DFT-r2SCAN gives Al4GaAu3Sr2 in #115 an absolute value of the nuclear quadrupole coupling constant of gallium of 29.2 MHz and a highest-frequency Ga NQR line of 14.6 MHz.
DFT-r2SCAN gives RuNiNb6 in #139 an absolute value of the nuclear quadrupole coupling constant of ruthenium of 136 MHz and a highest-frequency Ru NQR line of 40.7 MHz.
DFT-r2SCAN gives TaEuNaKO5 in #129 an absolute value of the nuclear quadrupole coupling constant of sodium of 1.92 MHz, a highest-frequency Na NQR line of 0.961 MHz, an EFG tensor eigenvalue Vzz for Ta of 24.0 ×10²¹ V/m², an EFG asymmetry parameter η at the Ta site of 0.00, an absolute value of the nuclear quadrupole coupling constant of tantalum of 1839 MHz and a highest-frequency Ta NQR line of 394 MHz.
DFT-r2SCAN gives TiHfSb in #62 an absolute value of the nuclear quadrupole coupling constant of titanium of 13.6 MHz, a highest-frequency Ti NQR line of 2.84 MHz, an EFG tensor eigenvalue Vzz for Sb of 6.60 ×10²¹ V/m², an EFG asymmetry parameter η at the Sb site of 0.18, an absolute value of the nuclear quadrupole coupling constant of antimony of 86.7 MHz and a highest-frequency Sb NQR line of 25.8 MHz.
DFT-r2SCAN predicts that Ca2MgIr3 in P63/mmc has an absolute value of the nuclear quadrupole coupling constant of magnesium of 15.2 MHz and a highest-frequency Mg NQR line of 4.56 MHz.
DFT-r2SCAN predicts that Ruddlesden–Popper Ti2Gd2O5S2 has an absolute value of the nuclear quadrupole coupling constant of titanium of 16.5 MHz, a highest-frequency Ti NQR line of 3.53 MHz, an EFG tensor eigenvalue Vzz for S of 0.97 ×10²¹ V/m², an EFG asymmetry parameter η at the S site of 0.01, an absolute value of the nuclear quadrupole coupling constant of sulfur of 1.64 MHz and a highest-frequency S NQR line of 0.818 MHz.
DFT-r2SCAN predicts that InHf2P3O12 in #167 has an absolute value of the nuclear quadrupole coupling constant of hafnium of 436 MHz, a highest-frequency Hf NQR line of 93.3 MHz, an EFG tensor eigenvalue Vzz for P of 0.53 ×10²¹ V/m² and an EFG asymmetry parameter η at the P site of 0.96.
r2SCAN+rVV10 gives C18H14F4I2N4 in #12 an absolute value of the nuclear quadrupole coupling constant of iodine of 2228 MHz, a highest-frequency I NQR line of 666 MHz, an EFG tensor eigenvalue Vzz for F of 28.4 ×10²¹ V/m² and an EFG asymmetry parameter η at the F site of 0.15.
DFT-r2SCAN predicts that Al2Cu4ZrSr in #187 has an absolute value of the nuclear quadrupole coupling constant of zirconium of 12.5 MHz, a highest-frequency Zr NQR line of 3.76 MHz, an EFG tensor eigenvalue Vzz for Al of 3.71 ×10²¹ V/m², an EFG asymmetry parameter η at the Al site of 0.00, an absolute value of the nuclear quadrupole coupling constant of aluminum of 13.2 MHz and a highest-frequency Al NQR line of 3.95 MHz.
DFT-r2SCAN predicts that Ti3Y4GeO14 in #166 has an absolute value of the nuclear quadrupole coupling constant of germanium of 12.2 MHz and a highest-frequency Ge NQR line of 2.03 MHz.
DFT-r2SCAN predicts that CsGaSe2O8 in #12 has an absolute value of the nuclear quadrupole coupling constant of gallium of 5.83 MHz, a highest-frequency Ga NQR line of 3.02 MHz, an EFG tensor eigenvalue Vzz for Se of -5.68 ×10²¹ V/m² and an EFG asymmetry parameter η at the Se site of 0.34.
DFT-r2SCAN predicts that CdSbAsO6 in #163 has an absolute value of the nuclear quadrupole coupling constant of oxygen of 7.16 MHz and a highest-frequency O NQR line of 2.01 MHz.